Simulation summary

[PBE] C15 Bi2Rb, +2% (001) biaxial strain (remark: doubtful: the k-mesh, or the interpolation on it, may be too coarse): electronic DOS in a window of about ±0.2 eV centered on the Fermi energy = 0.662 states/eV per atom
[PET-MAD-S 1.6 (machine-learned potential)] Be2CdN2 (#164): bulk modulus K = 183 GPa
[PBEsol] Ti2S2SeTe, 2D sheet, at the lattice parameters of Zr2S2SeTe (remark: doubtful: the gap is so narrow that the bands may be crossed or inverted): calculated minimum direct band gap = 0.029 eV
[PET-OMat-S (machine-learned potential)] MoTi3Si4 (#6): minimum optical phonon frequency ω_min at the Γ point (imaginary modes negative) = 166.8 1/cm
[PBE+D3(BJ)] ReHf3S4Se4 (#156), at 4 gigapascals: net magnetization = 0.0 μ_B/atom
[SevenNet-l3i5 (machine-learned potential)] Ca6SnGeO2 (P4/mmm) (remark: without LO-TO splitting): highest phonon wavenumber at q = 0 (without LO–TO splitting) = 304 1/cm
[r²SCAN] YMg4Ca (#187), +0.8% (0001) biaxial strain: calculated band gap = 0.0 eV
[PBE] SbB5P6 (#8): mean bond length between the Sb site and its 4 nearest neighbours = 2.739 Å